## Ti$_{4}$Al$_{3}$ (space group P6/mmm), [11$\bar{2}$0] axis strained by +2%, remaining dimensions unchanged
EAM (force field) results
remark: doubtful: it relaxed to a cell whose proportions differ from the given one's by over 8%
elastic strain energy: 3.888 meV atom⁻¹
tension-positive uniaxial stress: 3.660 GPa

## SbGaO$_{2}$Se (space group P4mm), +1.5% (001) biaxial strain, out-of-plane dimension fixed
MS2 results
elastic strain energy: 6.424 meV atom⁻¹
average in-plane stress (tensile positive): 4.006 GPa

## Fe$_{2}$CoPd$_{9}$ (space group P4/mmm), under +2.25% shear between [001] and [100]
EAM (force field) results
elastic strain energy: 1.909 meV atom⁻¹
stress in shear: 1.940 GPa

## Na$_{2}$VS$_{2}$F (space group C2/m), under +3.38% shear between [010] and [100]
MACE-MPA-0 (machine-learned potential) results
elastic strain energy: 1.713 meV atom⁻¹
stress in shear: 0.968 GPa